Simulation summary

r²SCAN+rVV10 gives a free-standing (100) film of 6 cation layers cut from antipolar orthorhombic (Pbca) Hf0.5Zr0.5O2 (indexed on a 10.0 × 5.2 × 5.1 Å cell, Hf and Zr in alternate planes, with 2 × (O replaced by NH) on each face per 27 Å² cell) (remark: not checked against measurements; sensitive to the arrangement of H) an abs(E$_{vac}$(top face) − E$_{vac}$(bottom face)) of 0.00 eV and a ΔIP vs. bare film (bulk VBM reference, mean of both surfaces) of -1.54 eV.